With r²SCAN, we obtain for the Cl_C-Sc_Si associate in 4H-silicon carbide (4H polytype, charge 0, on the C site with 4 Si at 1.89 Å and the Si site with 4 C at 1.88 to 1.89 Å, atom: Cl with 3 Si at 2.23 to 2.65 Å and 1 Sc at 2.47 Å, part of the defect) a ground-state Bader charge of Cl of -0.87 e.
Calculations on a surface Rh atom (bonded to 9 Rh, and to I of the adsorbate; 0.1 Å above the adsorbate-free surface's top heavy atom; one of 3 alike) beside intact adsorbed HI on Rh(111) (clean surface) (surface concentration Γ = 1.01 nm⁻²) with PBEsol ΔSCF on r2SCAN+rVV10 geometries (remark: its lab check passed, but had no case like this; at best metastable, as a reacted form is lower) yield a Rh 3d5/2 core-level binding energy (CLBE, Fermi-level reference, aligned to one measured peak) of 306.87 eV and a XPS chemical shift of Rh 3d5/2 from the substrate component of -0.35 eV.
With PBEsol on HSE06 geometries, we obtain for the Al_Hf-Lu_Hf associate in monoclinic hafnia (P2_1/c) (charge -1, spin 1/2, about C1 symmetry, nucleus: O with 3 Hf at 2.04 to 2.13 Å, 4.92 Å from the atom with the most spin) (remark: this charge is never the stable one; the sign means little, as η is near 1) a ¹⁷O NQCC of -0.41 MHz.
With HSE06 ΔSCF on r2SCAN+rVV10 geometries, we obtain for an F atom (in F2Ge; bonded to Ge; one of 2 alike) of the adsorbed product of the step O-H* + O-GeF3* → (O)2GeF2* + HF (earlier: GeF4 binds at O-H and loses F as HF) on OH-terminated amorphous SiO2 (4.1 OH nm⁻²) (surface concentration Γ = 0.69 nm⁻²) (remark: not checked against measurements; one small patch, and a learned potential made the glass; the surface is metastable, as it has a lower form; the product may have lower forms) a F 1s core-electron binding energy shift (ΔCEBE) relative to F bound to Ge in an isolated GeF4 molecule of -1.08 eV.
With HSE, we obtain for Mo_Zr in baddeleyite (zirconium dioxide) (charge +1, spin 1/2, about C1 symmetry, nucleus: O with 1 Mo at 2.03 Å and 3 Zr at 2.20 to 2.33 Å, 2.03 Å from the atom with the most spin) a ¹⁷O A-tensor eigenvalue of smallest magnitude of 3.25 MHz, a ¹⁷O principal hyperfine coupling constant (middle by magnitude) of 6.48 MHz, a largest-magnitude principal value of the ¹⁷O hyperfine tensor of -6.62 MHz and a core spin-polarisation contribution to A_iso(¹⁷O) of 0.51 MHz.
Calculations on an isolated [110] wire in vacuum, 1.94 nm in diameter, of cubic cobalt disilicide (Fm-3m) (Co30Si59 per period, 89 atoms in total) with r²SCAN (remark: its moments are unsure; another spin state competes) yield a maximum atomic magnetic moment of 0.00 μB.
Calculations on the dissociation of Ru(acac)3* into Ru(acac)2* and acac* on Ru(10-15) with 10.6 preadsorbed B atoms per nm² (1.69 nm² cell, acac: acetylacetonate) with r2SCAN+rVV10//rev-vdW-DF2 (remark: the same calculation in rev-vdW-DF2 missed its lab check on clean surfaces' barriers; the surface itself rearranges; the search may have missed a lower arrangement of the layer; DFT didn't follow the whole path) yield an apparent activation barrier, referenced to the gas-phase reactant of -2.93 eV.
With HISS, we obtain for Be on C's site next to O on C's site in C (Fd-3m) (net spin 1 μB at charge -1 and 0 μB at charge -2) a configuration coordinate displacement ΔQ for the -1/-2 transition of 0.65 amu^½ Å and a maximum atomic displacement between charge states -1 and -2 of 0.15 Å.
Calculations on the etch step (*N)2(*NH)Si(OH) + H2O(g) + H2O(g) → (*N)(*NH)Si(OH)2 + *NH + H2O(g) (H2O breaking the Si-N back bond (to *N), with a second H2O as the proton's relay) on β-Si3N4(0001) with surface group densities of 6.0 nm⁻² for NH2 and 6.0 nm⁻² for NH (supercell cross-section 1.50 nm²) with r2SCAN+rVV10 yield a zero-point vibrational energy (ZPVE) correction to the barrier height from the adsorbed state of 0.02 eV, a ZPE correction to the transition-state energy relative to the separated reactants of 0.22 eV, a ZPE correction to the coadsorption energy of both molecules before reaction of 0.20 eV and a zero-point energy correction to the reaction energy from separated reactants to separated products of 0.12 eV.
With r2SCAN+rVV10, we obtain for the etch step CF3I(g) → CF3 (on 1 Si) + I (on 1 Si) (CF3I breaking its C-I bond) on Si(111)(2×2) surface reconstructed with adatoms and rest atoms, no adsorbates (1.54 nm^2 surface supercell) a ΔE_ZPE for the barrier measured from the adsorbed state of -0.03 eV, a zero-point energy correction to the transition-state energy, relative to the separated reactants of -0.03 eV, a ΔZPE of adsorption before reaction of 0 eV and a zero-point correction to ΔE_r, infinitely separated reactants to product of 0.04 eV.
With r²SCAN, we obtain for an O atom (bonded to 2 Ga and 1 Zn at 1.84 to 2.00 Å) in a-InGaZnO (In:Ga:Zn = 1:3:2) (defect-free quenched configuration #6) (remark: such values missed their lab check; a learned potential made the glass) a C_Q(¹⁷O) of 4.85 MHz and a quadrupolar asymmetry of 0.55.
With HSE06 on r2SCAN geometries, we obtain for a Ga atom (bonded to 5 O at 1.91 to 1.95 Å) in amorphous In-Ga-Zn oxide (In:Ga:Zn = 2:3:1) (defect-free, quenched sample 5) (remark: such values missed their lab check; a learned potential made the glass) a gallium-71 quadrupolar coupling C_Q of 11.5 MHz.